Calculated properties

crystal & symmetry & system & theory & specific surface energy [J/m2] \\
\hline
orthorhombic B$_{12}$Sc$_{5}$Ta$_{2}$ & Immm & (114) face & r²SCAN & 2.76 \\
orthorhombic lead bismuth oxyiodide & Cmcm & (010) face & r²SCAN & 0.25 \\
PbBiTe4 & P-3m1 & (01-12) surface & r²SCAN & 0.33 \\
Pb2WO5 & C2/m & (20-1) surface & r2SCAN+U & 0.38 \\
quadruple perovskite Hg$_{3}$O$_{12}$PbTi$_{4}$ & Im$\bar{3}$ & (111) face & r²SCAN & 0.95 \\
Be2Ga2O5 & Ima2 & (100) surface & GGA-PBEsol & 1.07 \\
tetragonal ordered CdTe$_{0.5}$Se$_{0.5}$ & I$\bar{4}$2d & (102) face & r2SCAN+rVV10 & 0.42 \\
tetragonal NbTe$_{7}$Zr$_{2}$ & I4/mmm & (112) face & r2SCAN+rVV10 & 0.77 \\